Simulation summary

* surface-hydroxylated m-HfO2(-111) (2.3 OH_t and 2.3 OH_br per nm²), C atom (in C4H12GaN2; bonded to 3 H and N; one of 4 alike) of the adsorbed product of the step O-H* + Ga(NMe2)3 → O-Ga(NMe2)2* + HNMe2, at a coverage of 0.76/nm²: r²SCAN on r²SCAN+rVV10 geometries (remark: the product may have lower forms) Bader charge on C in the ground state 0.31 e, C Bader charge (core-hole state, incl. hole charge) -0.80 e, increase in the adsorbate's Bader electron population with the core hole (an overestimate of the charge transfer) 0.16, difference between the highest and lowest initial-state C 1s shifts of like atoms 0.33 eV